compound	symmetry	case	functional	remark	result
LaAl12	I4/mmm	(100) surface	RPBE	on the Al side of (100), nearest to Al	dissociative adsorption barrier of gas-phase H<sub>2</sub>O (RPBE) 0.43 eV; dissociation barrier of adsorbed H<sub>2</sub>O (RPBE) 0.55 eV; RPBE transition-state energy for H<sub>2</sub>O dissociation 0.43 eV
Fe<sub>8</sub>Ni(1 1 0) surface	I4/mmm	-	RPBE	on the Fe side of (110), next to Fe	dissociative adsorption barrier of gas-phase H<sub>2</sub>O (RPBE) 0.52 eV; RPBE transition-state energy for H<sub>2</sub>O dissociation 0.516 eV; RPBE energy of H<sub>2</sub>O fragments coadsorbed on neighboring sites -1.20 eV
Ta<sub>2</sub>NbOs(1 1 0) surface	Fm-3m	-	RPBE	on (110), with the saddle 0.10 eV below the gas	dissociative adsorption barrier of gas-phase H<sub>2</sub>O (RPBE) 0.00 eV